Computed values

Q: What does DFT-r2SCAN give for an In atom (bonded to 5 O; to 6 O without the defect; 3.42 Å from the defect) at an O vacancy (charge +2; the missing O was bonded to 3 In; nearest metals In at 2.1 Å, In at 2.5 Å, In at 2.8 Å, Zn at 3.0 Å and Zn at 3.3 Å) in amorphous In-Zn oxide (In:Zn = 2:1) (remark: not checked against measurements; a learned potential made the glass; includes a lasting rearrangement of the glass; without the cell's charged background, about 0.2 eV higher per unit of positive charge; with the core hole its sign may differ)?
A: The initial-state In 1s core-level binding energy shift relative to the In average in the defect-free film is 0.27 eV and the defect-induced initial-state shift in the In 1s binding energy of the same atom is 0.07 eV.